[LAK on r2SCAN geometries] a-InGaZnO4 (low density, 5.53 g/cc), Ga atom (bonded to 4 O; 3.53 Å from the defect) at an O vacancy (charge 0; the missing O was bonded to 2 In and 1 Ga; nearest metals Ga at 1.8 Å, In at 1.8 Å, In at 2.7 Å, Ga at 2.9 Å and Zn at 3.3 Å) (remark: such values missed their lab check; a learned potential made the glass): NQCC C_Q for Ga-71 = 22.1 MHz
[r²SCAN] cubic Mo [Im-3m], free-standing (100) nanofilm (thickness 1.1 nm), number of atomic layers N = 7 (remark: magnetic here, unlike the bulk, perhaps spuriously): separation of atomic planes 1 and 2 from the top after relaxation = 1.394 Å, separation of atomic planes 2 and 3 from the top after relaxation = 1.610 Å, separation of atomic planes 3 and 4 from the top after relaxation = 1.572 Å
[transition-state theory on RPBE//r2SCAN+rVV10] H-terminated Si0.75Ge0.25(001)-(2×1) at the in-plane lattice parameter of Si (−1.0% strain), reaction H* + H* → H2(g) (recombinative desorption) at neighbouring atoms of two dimers in one row (Ge-H and Ge-H), surface cell area 2.36 nm² (remark: r2SCAN+rVV10 missed its lab check on barriers; one random arrangement of the alloy): common logarithm of the reaction rate constant over the barrier (s⁻¹) at T = 400 °C = 4.1, common logarithm of the reaction rate constant over the barrier (s⁻¹) at T = 600 °C = 6.5, common logarithm of the reaction rate constant over the barrier (s⁻¹) at T = 800 °C = 8.1, common logarithm of the reaction rate constant over the barrier (s⁻¹) at T = 1000 °C = 9.1
[GGA-PBEsol] t-phase Hf0.5Zr0.5O2 (P42/nmc) with 3.12% Ca (cation-site basis) and 1.56% compensating O vacancies (O-site basis), polar-phase (001) in-plane lattice, ε∥ = -2%, this phase in its lowest-energy epitaxial orientation, single quasirandom Zr16Hf15CaO63 supercell (remark: not checked against measurements): calculated energy band gap (counting any defect levels) = 3.96 eV
[GGA-PBEsol] Ba2MgIr4Ge4 [Cmcm], r2SCAN structure, axes b < a < c: Sharvin conductance per unit area through the (111) plane = 0.194 ×10¹⁵ S/m²
[vdW-DF2] acetic acid adsorbed on clean Co(0001), molecular adsorption, coverage 1.19 nm⁻²: closest bonding distance of adsorbate O to surface Co = 2.16 Å
[CCSD(T)//PBE0-D3(BJ)] gas-phase reaction cyclo[CH(CH(CH3)2)CH2CH2CH(CH3)CH2CH2] → cyclo[CH(CH(CH3)2)CH2CH2CH(CH3)CHCH] + H2 (remark: not checked against measurements): reaction enthalpy ΔrH at T = 298 K = 114.1 kJ mol⁻¹
[HSE06 on r2SCAN geometries] Ga2O3 with an amorphous structure, O atom (bonded to 3 Ga; 2.94 Å from the defect) at an O vacancy holding one H (charge +1; as H on metal; the missing O was bonded to 3 Ga; nearest metals Ga at 1.7 Å, Ga at 1.9 Å, Ga at 2.1 Å, Ga at 3.3 Å and Ga at 3.4 Å) (remark: such values missed their lab check; a learned potential made the glass): electric quadrupole coupling constant C_Q of the O-17 nucleus = 5.01 MHz
[r2SCAN+rVV10] hydroxylated m-HfO2(-111) slab with 2.3 singly coordinated and 2.3 bridge-bonded OH groups per nm² of surface, W atom (in F5W; bonded to 5 F, and to 2 O of the surface) of the adsorbed product of the step O-H* + WF6 → O-WF5* + HF, surface coverage 0.76 nm⁻² (remark: the product may have lower forms): minimum bond distance r_min(W–F) = 1.84 Å, largest bond length d(W–F) = 2.15 Å, distance from W to the nearest surface O atom = 1.70 Å, longest W–O bond length to the surface = 1.98 Å, height relative to the topmost heavy atom of the surface before adsorption = 0.9 Å
[r2SCAN molecular dynamics] adsorbate-free W(110), one impact of a neutral 5 eV F atom, normal incidence, aimed 0.1 Å from the topmost W atom, impact parameters 0.10 Å to top-layer W and 1.48 Å to W lying 2.1 Å below the top, slab temperature 0 K, depth measured from the topmost host atom (negative above it) (remark: one trajectory, not a mean): instantaneous depth of the bombarding particle 1.1 fs into the trajectory = -3.11 Å, instantaneous depth of the bombarding particle 8.3 fs into the trajectory = -2.48 Å, instantaneous depth of the bombarding particle 14.9 fs into the trajectory = -1.84 Å, instantaneous depth of the bombarding particle 21.4 fs into the trajectory = -1.39 Å, instantaneous depth of the bombarding particle 26.1 fs into the trajectory = -1.60 Å, instantaneous depth of the bombarding particle 33.5 fs into the trajectory = -2.23 Å
[HISS] diamond cubic Si [Fd-3m], Sc on Si's site, net spin 0 μB at charge +1 and 1 μB at charge 0, in a metastable form at charge 0 (remark: it has rearranged away from the named sites; such values missed their lab check): 0 K emission peak width (FWHM) for capture of a CBM electron by the +1 charge state = 0.12 eV, spectral width of the emission at T = 0 K (h⁺ capture, initial q = 0) = 0.11 eV
[HSE06] dangling orbital on indium coordinated by two P and one O in the vicinity of the interface that Al2O3 forms with the In-terminated (001) surface of InP, 0.5 Å into the InP from interface 1, the upper cation-terminated (001) face of InP against Al2O3, total charge +1, reaction: In-H + H on an anion → bare In + H2 (remark: one path at one site in one model; an end point may not be fully relaxed; not checked against measurements): E(initial) − E(neutral DB) − E(H2, gas) − E(hole at InP VBM) = -1.74 eV, final-state energy relative to the isolated neutral dangling bond, gas-phase H2 and a hole at the InP VBM = -1.48 eV
[PBEsol ΔSCF on r2SCAN+rVV10 geometries] (0001)-oriented β-Si3N4 with surface concentrations of 6.0 × 10¹⁴ NH2/cm² and 6.0 × 10¹⁴ NH/cm², C atom (in C7H9Ru; bonded to H, 2 C and Ru; one of 4 alike) of the adsorbed product of the step N-H* + Ru(EtCp)2 → N-Ru(EtCp)* + EtCpH, surface coverage 0.67 nm⁻² (remark: its lab check passed, but had no case like this; the product may have lower forms): EB(C 1s) (adsorbate-free surface E_vac = 0, calibrated to one experimental line) = 288.68 eV
[r2SCAN-D4/SMD//B3LYP-D4] aqueous cleavage of the Hf-O bond of Hf(OH)3-OAl(OH)2(H2O) (a cluster model of doped or mixed HfO2) by H3PO4, pathway with the entering group first bound to the metal, at 1 M etchant with 3 more explicit waters (remark: this method missed its lab check; the change with temperature is unreliable; the metal has fewer neighbors than in many solids, so may react far more easily than its film; the metal may hold too few waters; ωB97M-V's barriers on metals are below measured ones; forms with a further bridge, which can be much lower, were left out): log10 k (Eyring, per bond, k in s⁻¹, 80 °C, 1 M etchant) = 4.9, log10 k (Eyring, per bond, k in s⁻¹, 160 °C, 1 M etchant) = 6.2
[PBE0-D3(BJ)/SMD//B3LYP-D4] aqueous-phase Si–N bond breaking by HF in silicon nitride modeled by the Si(NH2)2(OH)-NHSiH3 cluster, with 3 extra explicit water molecules and 1 M etchant, via an associative route (remark: this method missed its lab check; in ωB97M-V/SMD it lies below a neighboring minimum, so is no barrier from that side): G_rel of the 2nd TS (H transfer, 25 °C, reference: reactants at infinite separation) = -7.9 kJ mol⁻¹, G(TS5) − G(separated reactants) for H transfer at 25 °C = -24.0 kJ mol⁻¹, Gibbs energy of the seventh transition state relative to the separated reactants (Si-N breaks, 25 °C) = -10.6 kJ/mol
[B2GP-PLYP-D3(BJ)//ωB97X-D3(BJ)] gas-phase dissociative electron attachment e⁻ + AlMe3(SMe2) → AlMe3⁻ + Me2S (remark: not checked against measurements): 0 K thermochemical limit for the reaction = 0.86 eV
[scalar-relativistic r2SCAN] neutral F atom interacting with a neutral W atom in vacuum, lowest-energy spin-unrestricted solution found: 2M_S at R = 1.1 Å = 1, 2M_S at R = 1.2 Å = 1, 2M_S at R = 1.3 Å = 1, 2M_S at R = 1.4 Å = 1, 2M_S at R = 1.5 Å = 3, 2M_S at R = 1.6 Å = 5
[HSE06] zircon-type HfSiO4, F(O)-V(O) associate, most stable geometry for each charge state (remark: not checked against measurements): Ω_rel for q = +3 with EF at the valence-band maximum = 5.3 Å^3, relaxation volume in charge state +3 with the Fermi level at the conduction band minimum = 17.1 Å^3, gradient of formation energy against tensile biaxial strain, (001) plane, charge +3, p-type limit (EF at VBM) = -100 meV/%, minimum ∂E_form/∂ε over orientations, uniaxial tension along [100] with lateral relaxation, charge state +3, Fermi level at Ev = -88 meV/%, maximum strain derivative of the defect formation energy over orientations, uniaxial tension along [100], charge state +3, Fermi level at the VBM = -8 meV/%
[rev-vdW-DF2] the reaction Ni(Me-amd)* → Ni* + Me-amd* on Si-terminated NiSi2(111), Me-amd: N,N'-dimethylacetamidinate (remark: a much lower path may exist): nickel-nitrogen distance in the activated complex (bond being broken) = 2.53 Å, rigid-slab imaginary frequency at the first-order saddle point, given as a positive number = 36 cm-1, net QTAIM charge on the adsorbate in the transition state = -0.85 e, zero-point vibrational energy correction to the forward reaction barrier = -0.05 eV
[r2SCAN+rVV10//rev-vdW-DF2] the reaction Ru(chd)(CO)* → Ru(chd)* + CO* on Ru(10-11), chd: 1,3-cyclohexadiene (remark: this method puts whole depositions too far uphill): reaction energy for separately adsorbed reactants and products = 0.23 eV
[DD-RSH-CAM] monoclinic ZrO2 [P21/c], interstitial Ar (remark: this charge state isn't settled): nearest-neighbour Ar–O distance, charge state -2 = 2.39 Å
[PBEsol on HSE06 geometries] non-crystalline Al2O3 layer over a non-crystalline InGaZn4O7 underlayer, model's only In atom bonded to four O in the amorphous InGaZn4O7 in a stack (remark: atoms' shifts narrowly missed their lab check; one small model of the interface): initial-state In 3d core-level shift relative to the mean line inside amorphous InGaZn4O7 = 0.17 eV
[r²SCAN] V_O with 2 added H near the a-HfO2/a-In2O3 interface, d_int = 2.4 Å (in a-In2O3, from interface #1) (remark: one site in one model; shallow levels aren't counted; the passivant doesn't stay bonded at the defect; a nearby site is lower; a lower state of another sort isn't counted): most stable charge state over the full EF range of the a-In2O3 bandgap = 4 e
[B3LYP-D4/C-PCM] first intermediate in the cleavage of the Ge–O bond of the GeO2 cluster model GeCl(OH)2-OGeH3 by HF2⁻ in water, 3 further explicit waters, etchant at 1 mol/L, associative path; at this point: adduct: Ge–O(leaving group) distance = 1.783 Å, length of the new Ge-F bond = 1.845 Å, angle between the newly formed bond and the leaving-group bond = 92 degrees
[r2SCAN+rVV10] (101) surface of α-cristobalite SiO2 with 4.9 Q³ silanols/nm², gain peak (mostly the C-O stretch of CO bonded to Mo; the 3rd highest in wavenumber of 4 such) in the infrared difference spectrum (after less before, reacting groups only, field normal to the surface, 20 cm-1 line width) of the step Mo(CO)6 → Mo(CO)5* + CO, 1.6 nm² supercell (remark: such values missed their lab check in r2SCAN+rVV10; the product may have lower forms): ω_harm = 2001 cm-1
[CCSD(T)//ωB97X-D3(BJ)] gas-phase ion-pair process e⁻ + B(SiH3)Cl2 → BCl2⁺ + SiH3⁻ + e⁻ (remark: not checked against measurements): 0 K thermochemical limit for the reaction = 9.63 eV
[scalar-relativistic CCSD(T)] an isolated pair of neutral B and Mo atoms, lowest electronic state found, relative to the separate atoms (remark: not checked against measurements): two-body interaction energy at 0.125 Å separation = 9731.9 eV, two-body interaction energy at 0.15 Å separation = 7029.9 eV, two-body interaction energy at 0.2 Å separation = 4115.3 eV, two-body interaction energy at 0.25 Å separation = 2672.3 eV, two-body interaction energy at 0.3 Å separation = 1796.3 eV, two-body interaction energy at 0.35 Å separation = 1230.9 eV
[HSE06] wurtzite ZnO [P63mc], Cu on Zn's site, charge 0, spin 1/2, about Cs symmetry, nucleus: Zn with 4 O at 1.97 Å, 3.23 Å from the atom with the most spin (remark: its structure isn't quite that of the measured centre): ⁶⁷Zn quadrupolar coupling constant CQ = 1.16 MHz, ηQ = 0.13, net unpaired spin inside the atomic Voronoi polyhedron = 0.002 electrons, spin-up minus spin-down p occupation in the atom's PAW sphere = 0.001 electrons, d-orbital spin population in the atom's PAW sphere = 0.001 electrons
[RPBE//rev-vdW-DF2] Sc(CH3C(O)CHC(CH2)O)(acac)2 adsorbed on Al/Sc-terminated Al3Sc(111), acac: acetylacetonate (remark: the same calculation in rev-vdW-DF2 missed its lab check): formation energy (reference phases: Sc(s), CH4(g), H2O(g), H2(g)) = 14.30 eV
[r²SCAN] amorphous In-Ga-Zn-O (In:Ga:Zn = 1:1:2), O atom (bonded to 1 Ga and 2 Zn; 3.65 Å from the defect) at interstitial H (charge -1; as a hydroxyl; nearest metals Ga at 2.4 Å, In at 2.7 Å, In at 2.8 Å, Zn at 3.0 Å and In at 3.0 Å) (remark: not checked against measurements; a learned potential made the glass; it may ionize in a larger cell; metals trap two of the electrons, and in HSE06 such forms are almost never as stable as charge +1; includes a lasting rearrangement of the glass; without the cell's charged background, about 0.2 eV higher per unit of positive charge; with the core hole its sign may differ): initial-state O 1s binding energy relative to the average for oxygen in the defect-free film = 0.03 eV, change in the atom's initial-state O 1s binding energy on introducing the defect = 0.15 eV
[PBE0-D3(BJ)/SMD//B3LYP-D4] NH3 attack on cluster-modeled low-k organosilicate (Si(OSiH3)2(CH3)-OSiH3) in water with Si-O bond rupture, with 3 extra explicit water molecules and 1 M etchant, via an associative route (remark: this method missed its lab check): Gibbs free energy barrier at 25 °C (largest rise from the reactants or any preceding minimum) = 131.8 kJ mol⁻¹, log10 k (Eyring, per bond, k in s⁻¹, 25 °C, 1 M etchant) = -10.3
[RPBE//rev-vdW-DF2] reaction Mo(N(CH3)2)N* → MoN* + N(CH3)2* on Mo/N-terminated β-Mo2N(001): activation energy from the adsorbed reactant = 1.42 eV